Calculated properties

compound & space group & method & remark & net moment [μB/atom] \\
\hline
LiCaGaN2 & P21/c & r2SCAN & - & 0.00 \\
triclinic ordered Hf0.875Zr0.125O2 & P-1, No. 2 & r²SCAN+rVV10 & - & 0.00 \\
HgZn3O4 & Pm & r2SCAN & - & 0.00 \\
tetragonal K2 O12 Sr1 V4 & P4/nbm, No. 125 & r²SCAN+U & - & 0.00 \\
tetragonal Cu1 Li1 Pd1 & P4mm, No. 99 & r2SCAN & - & 0.00 \\
MgAs2O6 & P-31m & r²SCAN+U & - & 0.00 \\
triclinic Bi15 Cr1 O48 Y16 & P1, No. 1 & r2SCAN & the magnetic order is undecided & 0.04 \\
enargite-type Cu3PS4 & - & r²SCAN+rVV10 & - & 0.00 \\
cubic Eu1 Mn7 O12 & Im-3, No. 204 & r2SCAN & the magnetic order is undecided & 1.04 \\
Ba2NpMoO6 & I4/m & r2SCAN & - & 0.00 \\
cubic Au16 Pd1 Y15 & Fm-3m, No. 225 & r2SCAN & - & 0.00 \\
orthorhombic O7 Sb3 Ta1 & C222_1, No. 20 & r2SCAN & - & 0.00 \\
orthorhombic Rh2 Ti1 & Pnma, No. 62 & r2SCAN & - & 0.00 \\
tetragonal B1 C1 Lu1 Ni1 & P4/nmm, No. 129 & r2SCAN & - & 0.00 \\
orthorhombic Cs2 S3 Ti1 & Cmcm, No. 63 & r²SCAN+rVV10 & - & 0.00 \\
tetragonal Ca1 Mn2 P2 & I4/mmm, No. 139 & r2SCAN & - & 0.00 \\